Calculated properties

- ordered Sn0.5Si0.5O2(110) [C222_1], 15.3 Å thick film: DFT-PBEsol theoretical smallest direct gap 2.753 eV
- TaSn2SSe5, 2D form: DFT-r2SCAN (remark: doubtful) work function 5.71 eV
- yttrium arsenide, (001)-oriented film, ca. 12 Å thick, outermost yttrium exchanged for lanthanum: DFT-PBE work function 3.29 eV
- ordered Ge0.125Si0.875 [R3m]: DFT (LDA) theoretical widest gap near the Fermi level 0.430 eV, theoretical gap between filled and empty levels 0.430 eV
- HfTiO4 [Cm]: DFT-PBE theoretical widest gap near the Fermi level 3.075 eV, theoretical gap between filled and empty levels 3.075 eV; vs experiment: HfTiO4 (orthorhombic, Pbcn): optical gap 3.42 eV (nanostructure, nanocrystalline sputtered film, allowed indirect transition, optical transmission)
- PbSnSeTe [R3m]: DFT-r2SCAN lattice constant a 4.439 Å, lattice constant c 21.72 Å
- zinc-blende aluminum arsenide(110), 18.1 Å thick film: WC theoretical band gap 0.88 eV; vs experiment: bulk AlAs (cubic, F-43m): band gap 2.16 eV (indirect)
- gallium nitride, (110)-oriented film, film thickness ~11 Å: PBE0@PBE theoretical band gap 3.48 eV
- K2Au8SnGe3 [Fmm2]: PET-OMAD-S (machine-learned potential) energy of formation -0.14 eV/atom
- ordered Ge0.25Si0.75(100) [Pmn2_1], slab thickness 7.8 Å, H-passivated: HSE06@PBE theoretical smallest direct gap 1.836 eV
- ordered CdSe0.75S0.25 [Pm-3m], neutral Se-on-S antisite (SeS), 32 atoms per supercell: DFT-PBEsol density of states within about 0.4 eV of the Fermi level 0.141 states/eV per atom
- AlBN2 [Cm]: DFT-PBEsol volume 8.6 Å³/atom